Simulation summary

| compound | symmetry | system | functional | remark | result |
|---|---|---|---|---|---|
| diamond cubic Si | - | Mg at a substitutional site, charge state -2, free-carrier scattering neglected | r²SCAN + T-matrix and Boltzmann transport | this method missed its lab check on dopants that give free carriers | threshold defect concentration (lowering the lattice thermal conductivity at 300 K by 10%) 6.5e+18 cm⁻³; threshold defect concentration (lowering the lattice thermal conductivity at 300 K by 50%) 1.3e+20 cm⁻³ |
| CoSi | P213 | Mn on Co's site | RPBE | not checked against measurements; it's magnetic in only some functionals | formation energy relative to that of Mn's most stable site (extreme Co-rich limit, where a native defect costs no energy) 1.09 eV; formation energy relative to that of Mn's most stable site (extreme Si-rich limit, where a native defect costs no energy) 0.00 eV; formation energy relative to that of Mn's most stable site (chemical potentials midway between their two extremes) 0.00 eV |
| the reaction SiF3* → SiF2* + F* on Si-terminated C54-TiSi2(111) | - | - | harmonic transition-state theory on RPBE//rev-vdW-DF2 | - | log10 of the forward rate constant in s⁻¹ (200 °C) 8.4; log10 of the forward rate constant in s⁻¹ (300 °C) 9.1; log10 of the forward rate constant in s⁻¹ (400 °C) 9.6; log10 of the backward rate constant in s⁻¹ (300 °C, per site at unit coverages) 12.1 |
| N occupying the oxygen site in amorphous 1:2:1 In-Ga-Zn oxide | - | fourfold-coordinated O site, originally 1.88 Å from Ga, 2.03 and 2.12 Å from two Zn, 2.32 Å from In | DFT-HSE06 | a learned potential made the glass; not checked against measurements, and a related check on crystals missed; one site in one model | transition level above valence band (+1/-1) 1.33 eV |
| the reaction Ti(CH3NCH2)* → Ti* + CH3NCH2* on Al-terminated Al3Ti(110) | - | - | r²SCAN+rVV10//rev-vdW-DF2 | this method puts whole depositions too far uphill | reaction energy (each species adsorbed separately) 1.27 eV |
| amorphous HfSiO4 | - | reaction Hf-O + H2O → Hf-OH + H-O of one molecule with one Hf-O bond, at one 1.87 Å bond picked for a low product, with the attacked Hf bonded to 6 O, and the leaving O to 2 Hf at an angle of 149° to the bond | r²SCAN+rVV10 | this method missed its lab check on reaction energies; a learned potential made the glass; other bonds change too; the search is unsure in glasses with a metal; the molecule splits at another bond first; the attacked bond doesn't fully break | free energy of reaction (each gas at 1 bar, 25 °C) -1.23 eV; free energy of reaction (each gas at 1 bar, 400 °C) -0.62 eV; free energy of reaction (each gas at 1 bar, 900 °C) 0.13 eV |
| reaction Ru(EtCp)2(g) + 4 HCHO(g) → Ru(s) + 7 C2H2(g) + 4 CO(g) + 6 H2(g) | - | - | r²SCAN+rVV10//rev-vdW-DF2 | this method missed its lab check, putting depositions too far uphill | electronic reaction energy 20.36 eV; reaction free energy with each gas at 1 bar (200 °C) 10.05 eV; reaction free energy with each gas at 1 bar (300 °C) 8.27 eV; reaction free energy with each gas at 1 bar (400 °C) 6.47 eV |
| monoclinic ZrO2 | P21/c | interstitial N, charge +1, atom: Zr with 7 O at 2.07 to 2.33 Å and 1 N at 2.47 Å, 2.5 Å from the defect | r²SCAN ΔSCF | such values missed their lab check, which had only other elements | core-level Zr 3d binding-energy shift (relative to the perfect crystal) 0.10 eV; initial-state part of the Zr 3d shift (relative to the perfect crystal) 0.19 eV; final-state (screening) part of the Zr 3d shift (relative to the perfect crystal) -0.09 eV |
| L10 PdZn | P4/mmm | - | DFT-r2SCAN | not checked against measurements | Fermi surface area summed over both spins 28.0 Å⁻²; mean Fermi velocity 12.3 ×10⁵ m/s; density of states at the Fermi level 0.203 states/(eV atom) |
| wurtzite AlN(0001) sandwiched between short-circuited Ru(0001) electrodes | - | 12 cation planes thick, hcp Ru strained to fit the film, abrupt single-domain model | TASK on r²SCAN+rVV10 geometries | not checked against measurements; sensitive to the k-mesh | out-of-plane electric field in the film (negative if it opposes the polarization) 0.5 MV/cm |
| reaction CoCp(CO)2* → Co(cyclo[CCHCHCHCH])(CO)2* + H* on Si-terminated CoSi2(111) precovered with 1.3 Co(Cp) per nm² | - | surface cell area 1.49 nm² | optB88-vdW//rev-vdW-DF2 | the same calculation in rev-vdW-DF2 missed its lab check on clean surfaces' barriers; the clean surface's cell may differ in width; it binds differently on the clean surface | energy of the transition state less that on the clean surface, both relative to the gas -0.02 eV |
| monoclinic InGaZnO4 | P2/m | Ir incorporated on the Ga sublattice, ordered cation arrangement, net magnetization 1 μB (q = +1), 2 μB (q = 0) | HISS + one-dimensional multiphonon theory with HSE06 coupling | such values missed their lab check badly, and real capture can be far faster | direct multiphonon capture cross-section at 300 K (electron capture at charge +1) 7.8e-14 cm² |
| CrB-type ScSi | Cmcm | r2SCAN structure, axes c < a < b | DFT-HSE06 | - | ballistic conductance per area (across the (111) plane) 0.612 ×10¹⁵ S/m² |
| gaseous RuH2Cl⁻ | - | triplet, anion of: chlorodihydridoruthenium | r²SCAN-D4//ωB97X-D3(BJ) | the singlet is spin-contaminated, so the true gap is probably about twice this | electronic energy of the singlet relative to the triplet 0.40 eV |
| a-In-Ga-O (cation ratio In:Ga = 1:1) | - | O atom (neighbours Ga at 1.84 Å (which has 4 O), Ga at 1.90 Å (5 O), In at 2.19 Å (4 O); 3.21 Å from the defect) at an O vacancy holding one H (charge 0; as H on metal; the missing O was bonded to 3 In; nearest metals In at 1.9 Å, In at 2.1 Å, Ga at 3.2 Å, In at 3.3 Å and In at 3.5 Å) | LAK on r²SCAN geometries | not checked against measurements; a learned potential made the glass; it may ionize in a larger cell; this form is never the stable one in HSE06 | isotropic ¹⁷O hyperfine coupling -102 MHz; principal ¹⁷O hyperfine value (smallest in size) -90.0 MHz; principal ¹⁷O hyperfine value (middle in size) -90.0 MHz; principal ¹⁷O hyperfine value (largest in size) -127 MHz |
| sinoite (Si2N2O) | - | vacancy on the N sublattice next to a vacancy on the Si sublattice, charge 0, spin 1/2, about C1 symmetry, nucleus: N with 2 Si at 1.71 to 1.72 Å, with the most spin | r²SCAN on HSE06 geometries | in a test radical the isotropic part was over 25% off the all-electron value | isotropic ¹⁴N hyperfine coupling a 49.2 MHz; axial ¹⁴N hyperfine coupling b (A∥ = a + 2b) 38.9 MHz |
| cubic TaN | Fm-3m | randomly placed H atoms on N sites, 12% of N sites, equivalent to 5.8 per 100 total lattice sites | DFT-PBEsol | the perfect host distorts too | density 15.5 g/cm³; volume change from the perfect crystal with as many sites (uncertain by 0.5 points or more) -0.9 % |
| a-SiO2 with 1.4 free OH/nm² | - | ligand transfer O* + NbCl5 → O-NbCl4* + Cl*, which hands Cl to a top Si atom (originally bonded to 4 O), 1.45 nm² surface cell | transition-state theory on ωB97M-V//r²SCAN+rVV10 | not checked against measurements; a higher saddle may lie on the way; a lower path may exist; one patch of a glass that a learned potential made; the site is in a strained three-membered ring; the surface is metastable, as it has a lower form | log10 of the rate of crossing the barrier in s⁻¹ (from the gas at 1 Torr, per free site, 150 °C) 1.0; log10 of the rate of crossing the barrier in s⁻¹ (from the gas at 1 Torr, per free site, 250 °C) 0.8; log10 of the rate of crossing the barrier in s⁻¹ (from the gas at 1 Torr, per free site, 350 °C) 0.7; log10 of the rate constant of crossing the barrier in s⁻¹ (from the adsorbed state, 150 °C) 2.1; log10 of the rate constant of crossing the barrier in s⁻¹ (from the adsorbed state, 250 °C) 4.1; log10 of the rate constant of crossing the barrier in s⁻¹ (from the adsorbed state, 350 °C) 5.4 |
| gaseous Co(CO)2(NO)(N2) | - | name: dicarbonyl(dinitrogen)(nitrosyl)cobalt | ωB97M-V//ωB97X-D3(BJ) | spin-contaminated | change in the cation's energy on relaxing from the neutral's geometry -0.53 eV; change in the anion's energy on relaxing from the neutral's geometry (the anion is in loosely held pieces) -0.75 eV |
| beta-Si3N4 | - | vacancy on the N sublattice next to a H interstitial, charge +1, spin 1/2, on the N site with 3 Si at a mean 1.73 Å, about Cs symmetry, nucleus: N with 3 Si at 1.71 to 1.75 Å, 1.71 Å from the atom with the most spin, mean of 2 alike | DFT-HSE06 | this charge is never the stable one | principal ¹⁴N hyperfine value (smallest in size) 9.31 MHz; principal ¹⁴N hyperfine value (middle in size) 9.44 MHz; principal ¹⁴N hyperfine value (largest in size) 15.6 MHz; core-polarization part of the isotropic ¹⁴N hyperfine coupling -1.74 MHz |
| fcc Cu | - | diffusion of Cu-site Si via Cu vacancies, path: the lowest for long-range travel | RPBE | a rival form or path lies close; the same calculation in PBEsol missed its lab check | lowest principal value of the saddle's elastic dipole less the ground state's orientation average (positive if it expands the crystal) -1.0 eV; middle principal value of the saddle's elastic dipole less the ground state's orientation average (positive if it expands the crystal) 1.2 eV; highest principal value of the saddle's elastic dipole less the ground state's orientation average (positive if it expands the crystal) 4.7 eV |
| gas-phase reaction Zn(OSiMe3)2 → Zn(OSiMe3) + OSiMe3 | - | - | r²SCAN-D4//PBE0-D3(BJ) | not checked against measurements | bond dissociation enthalpy at 298 K 410.1 kJ/mol |
| a-Al2O3 (7.2 OH/nm²) | - | reaction O-[C4H12NSi]* + Mo(NMe2)4 → O-Mo(NMe2)3* + [C4H12NSi]NMe2 (Mo(NMe2)4 = tetrakis(dimethylamido)molybdenum) at a full inhibitor layer of bis(dimethylamino)dimethylsilane (bound by SiMe2(NMe2)2 + H* → SiC4H12N* + C2H7N; 1.8 per nm²), less one molecule per cell,, 1.11 nm² supercell | optB88-vdW//r²SCAN+rVV10 | not checked against measurements; from a constrained structure, not a true saddle; its electronic state is in doubt; one patch of a glass that a learned potential made; the slab has a lower form; the true top may be higher | activation barrier (from the adsorbed state) 2.65 eV |
| monoclinic Ga2O3 | - | Ni incorporated on the Ga sublattice, lowest-energy structure taken separately for each charge | DD-r²SCAN | the supercell may bias an open shell's anisotropy; not checked against measurements | lowest principal value of the elastic dipole (positive if it expands the crystal) (charge 0) -4.7 eV; middle principal value of the elastic dipole (positive if it expands the crystal) (charge 0) -3.5 eV; highest principal value of the elastic dipole (positive if it expands the crystal) (charge 0) 0.9 eV |
| monoclinic P21/c HfO2 co-doped with La (6.25%) and Ta (6.25%) on the cation sublattice | - | Hf28La2Ta2O64 SQS supercell, one configuration, matched to the polar phase's (001) plane at -2% biaxial strain, own lowest-energy orientation | r²SCAN+rVV10 | - | effective coordination number of La 6.6; mean bond length of La 2.324 Å; effective coordination number of Hf 6.6; mean bond length of Hf 2.110 Å; effective coordination number of Ta 6.3; mean bond length of Ta 2.025 Å |
| H-Ge(111) surface with each top Ge atom singly terminated | - | etch step (*Ge)3GeH + H2(g) → (*Ge)2GeH2 + *GeH (H2 breaking the Ge-Ge back bond), 1.25 nm² surface cell | r²SCAN+rVV10 | its k-points omit Γ, so the gap may be too wide | highest occupied level of the slab (before the step, relative to vacuum) -4.69 eV; lowest unoccupied level of the slab (before the step, relative to vacuum) -3.21 eV |
| AlN(10-10) surface with one OH on every surface Al atom and one H on every surface N atom | - | etch step *Al + *OH + HBr(g) → *Al-Br + H2O(g) (HBr turning OH into H2O), 0.93 nm² surface cell | r²SCAN+rVV10 | the surface is metastable, as it has a lower form | length of the new Al-Br bond in the product 2.32 Å |
| gaseous InMe(OiPr)⁻ | - | anion of: isopropoxo(methyl)indium | ωB97M-V//ωB97X-D3(BJ) | - | ground-state spin multiplicity 1 |
| gas-phase dissociative electron attachment e⁻ + Mo(iPrCp) → Mo + iPrCp⁻ | - | - | ωB97M-V//ωB97X-D3(BJ) | not checked against measurements | thermochemical threshold energy at 0 K 0.57 eV |
| RP Sr2TiO4 | - | film with +0.5% biaxial strain in the (001) plane, I4/mmm symmetry, ideal Ruddlesden-Popper frame with a ≤ b, single-domain state at constant strain and 0 K | DFT (LDA) | the same calculation in r2SCAN+rVV10 missed its lab check | permittivity between fields of ±1 MV/cm (normal to the film) 18.0; polarization induced by 1 MV/cm (normal to the film) 1.51 μC/cm²; energy density stored at 1 MV/cm (normal to the film) 0.75 J/cm³ |
| [Ge(C3H2O4)(OH)3(H2O)]⁻ = [Ge(C3H2O4)(OH)4]²⁻ + H⁺ (aqueous) | - | ligand, in any protonation state: malonate | DLPNO-CCSD(T)/CBS//B3LYP-D4 plus ωB97M-V/SMD solvation with no outer waters and a literature proton hydration energy | the same calculation in ωB97M-V/SMD missed its lab check; the method's mean absolute error on like measurements is 4.4 log units | pKa at 25 °C 4.7 |
| C2H4 adsorbed on the Al/Rh termination of RhAl(110) | - | - | r²SCAN+rVV10//rev-vdW-DF2 | the same calculation in rev-vdW-DF2 missed its lab check | adsorption energy (negative if bound) -1.27 eV; formation energy (against CH4(g) and H2(g)) 1.34 eV |